DFT results

Crystal & Case & Method & Remark & Mean energy of the minority-spin Ce f level in the conduction band (above the valence band edge) [eV] & Bottom of the minority-spin Ce f level in the conduction band (above the valence band edge) [eV] & Top of the minority-spin Ce f level in the conduction band (above the valence band edge) [eV] & Filling of the minority-spin Ce f level in the conduction band [%] & Share on Ce of the minority-spin Ce f level in the conduction band [%] \\
\hline
β-Ga2O3 (C2/m) with Ce on 1.67% of the Ga sites (6.3×10²⁰ cm⁻³) & periodic array of neutral dopants, site beside 6 O, at the undoped r2SCAN lattice, no spin-orbit coupling & DFT (r2SCAN) & not checked against measurements; dopant states pin the Fermi level, so the carrier count is an estimate & 5.28 & 5.04 & 5.86 & 0.0 & 86 \\